Within DFT-PBE, ErRh2Si (Cmcm, No. 63) is found to have a density of 9.47 g/cm³, an energy above competing phases of 8 meV/atom and a states at Fermi level of 0.43 per eV per atom. Within DFT-PBE, Ta6IrSi2 (I4/mcm) is found to have a density of 14.66 g/cm³, an energy above competing phases of 44 meV/atom, a cohesive energy of 7.78 eV/atom and a states at Fermi level of 0.61 per eV per atom. Within DFT-r2SCAN, MgVO3 (Cmcm, No. 63) is found to have a density of 4.07 g/cm³, an energy above competing phases of 100 meV/atom and a cohesive energy of 5.70 eV/atom. CuCoMnF6 (C2) was studied in r2SCAN+U, where its density equals 4.56 g/cm³ and its energy above competing phases equals 58 meV/atom. Within BEEF-vdW, Ti2SnB (R-3m, No. 166) is found to have a density of 6.08 g/cm³ and a states at Fermi level of 0.50 per eV per atom. CrSe (P4_2/mmc, No. 131) was studied in DFT-r2SCAN, where its density equals 4.56 g/cm³ and its cohesive energy equals 3.58 eV/atom. In experiments on CrSe (P63/mmc), the density is 6.1 g/cm³. Within HSE06+D3, Th2IrCl2 (P-3m1, No. 164) is found to have a density of 8.97 g/cm³. Cs2LiAsO4 (Cmc2_1, No. 36) was studied in DFT-r2SCAN, where its density equals 4.55 g/cm³, its energy above competing phases equals -10 meV/atom and its cohesive energy equals 4.09 eV/atom.